First-principles data

bare, unpassivated (001) surface of the C54 polymorph of TiSi2, Si atom (bonded to 3 H and Cl, and to Ti of the surface) of intact adsorbed SiH3Cl, surface coverage 0.64 nm⁻² by r2SCAN+rVV10 (remark: the thin slab distorts; the surface is metastable, as it has a lower form; at best metastable, as a reacted form is lower) → d_min(Si–H) 1.49 angstrom, longest Si–H bond length 1.72 angstrom, d(Si–Cl) 2.12 angstrom, Si–Ti bond length to the surface 2.60 angstrom, height above the topmost non-hydrogen atom of the adsorbate-free surface 2.0 angstrom